formula & symmetry & theory & remark & ΔH$_{mix}$ relative to CrIr$_3$ (Pm$\bar{3}$m) and CrCo$_3$ (Pm$\bar{3}$m) [meV per atom] \\
\hline
CrCoIr$_2$ & P4/mmm & r2SCAN & doubtful: the cell and its end members may not have kept one structure & -69.70 \\